Simulation summary

## Zr$_4$N$_5$ [C2/m, monoclinic]
DFT (r2SCAN) results
net magnetic moment μ: 0.00 μ_B/atom

## Sr$_9$Cu$_2$Zn$_4$O$_{14}$ [C2/m, monoclinic]
DFT (r2SCAN) results
crystal density: 5.21 g/cm^3
energy relative to competing phases: 2 meV atom⁻¹
cohesion energy: 4.77 eV/atom